G0W0 from r2SCAN (with r2SCAN's spin-orbit coupling added) gives pyroxene-type BiGaO3 a calculated direct QP gap (G₀W₀+SOC) of 3.38 eV and a calculated G0W0+SOC direct–fundamental gap difference of 0.08 eV.
r2SCAN, against HSE06's band edges gives Co substituting for Ag (Co_Ag) in orthorhombic Ag2GeSeS2 (space group Cmc2_1) a defect donor level below the conduction band edge of 0.45 eV and a deepest defect energy level (above the VBM or below the CBM, whichever is closer) of 0.45 eV.